Calculations on wz-AlN:Mg,Ti with 8.33% Mg and 8.33% Ti as percentages of all cation sites ((0001)-oriented film at -3% biaxial strain, single Al40Mg4Ti4N48 special quasirandom structure) with HSE06 on r2SCAN+rVV10 geometries (remark: this method missed its lab check) yield a computed band-gap energy (counting any defect levels) of 3.24 eV.

Calculations on a substitutional Pd impurity at the Si site in β-silicon nitride (spin state with total moment 3 μB for defect charge -1 and 2 μB for defect charge -2) with HSE06 (remark: the spin is unsure; such values missed their lab check) yield a PL band width W(0 K) for electron capture by the -1 state of 0.47 eV and a luminescence band width at 0 K for capture of a hole by the defect with charge -2 of 0.48 eV.

Calculations on orthorhombic (oIII, Pca2_1) Hf0.25Zr0.75O2 with 1.56% of its oxygen sites left vacant without charge compensation (σ = 0, Zr24Hf8O63 SQS (one configuration), homogeneous P reversal through P4_2/nmc) with GGA-PBEsol (remark: not checked against measurements) yield a transition-state energy for polarization switching, relative to the initial polar state of 49.8 meV per formula unit, a ΔE(reversed − initial), same dopant site occupancy of 0.7 meV per formula unit and a spontaneous polarization P_s (half the switched charge along c) of 55.4 μC/cm2.

With RPBE//r2SCAN+rVV10, we obtain for the reaction Hf* + F* + SiI4(g) → HfI* + SiFI3(g) at a top Hf atom (originally bonded to 6 F) on amorphous HfF4 (1.39 nm² cell) (remark: not checked against measurements; one site of one small amorphous model) a reaction energy of ligand uptake of 0.10 eV.

Calculations on a substitutional Sc impurity at the Ga site in IGZO (InGaZnO4) (space group P2/m, no. 10) (ordered cation distribution, stable (not metastable) configuration for each charge state) with r²SCAN (remark: not checked against measurements) yield a defect relaxation volume for q = 0 of 6.0 Å³, a formation energy sensitivity to equibiaxial tensile strain in the (001) plane for the defect with charge 0, ∂E_form/∂ε of -36 meV/% and a dE_f/dε (uniaxial stress ∥ [100], tensile ε > 0, q = 0) of 1 meV/%.

Calculations on SiMe3(NHSiMe3) adsorbed on bare monoclinic HfO2(-111) (undissociated, 0.76 molecules/nm²) with r2SCAN+rVV10 (remark: not checked against measurements; at best metastable, as a reacted form is lower in r2SCAN+rVV10) yield a binding energy to the surface (negative if bound) of -1.50 eV.

Calculations on a substitutional Zn impurity at the Sn site adjacent to an interstitial H atom in rutile tin dioxide (space group P42/mnm, no. 136) (charge -1, atom: O with 2 Sn at 2.00 to 2.01 Å and 1 Zn at 2.14 Å, 2.1 Å from the defect) with r²SCAN yield a net Bader charge on O in the ground state of -1.28 e and a shift in the QTAIM atomic charge of O from its value in the defect-free crystal of 0.01 e.

Calculations on the fcc Ir(111)/N/fcc Ir(111) junction with 3.5 N atoms per nm² (stack given from the bottom upwards, close-packed rows parallel, two leads in alignment) with r2SCAN + Landauer transport (remark: this method missed its lab check on sharp joins of pure metals; an idealized interface) yield a resistance–area product (RA) of 0.266 fΩ m², a mean reflection coefficient for electrons of 33.6 % and a conductance per area from the Landauer formula of 1.259 ×10¹⁵ S/m².